* Ba₂MoSnAs₄ [P1̄, no. 2]: DFT-r2SCAN magnetic moment 0.00 Bohr magnetons per atom